First-principles data

1. PmAg3Te3 (R-3): r2SCAN K0 39 GPa
2. orthorhombic DyAg₅Al₇ (Imm2): r2SCAN K0 103 GPa
3. monoclinic Au₉Sn (C2/m): r2SCAN K0 136 GPa
4. hexagonal CaAg₃In₂ (P6/mmm): r2SCAN K0 66 GPa